compound	method	remark	ΔE_hop, easy direction [eV]
single cobalt adatom on the (111) surface of copper with quarter-monolayer sulfur coverage	RPBE	not checked against measurements; the added element's arrangement is assumed	0.597
single Mo adatom on a pseudomorphic Mo monolayer on Ru(0001)	r²SCAN+rVV10	not checked against measurements; the added element's arrangement is assumed	0.306